According to WC, the (100) surface of FeCo5Ni2 [I4/mmm] (6.9 Å film) has a density of states within about 0.2 eV of the Fermi level of 1.351 states/eV per atom, a spin polarisation near the Fermi level of -74.83 % and a largest spin moment on one atom of 2.974 μB. At the HISS level, a 2D sheet of Nb3WSe8 (niobium tungsten selenide) [Cm] (2-layer-thick film) shows a density of states within about 0.2 eV of the Fermi level of 0.338 states/eV per atom.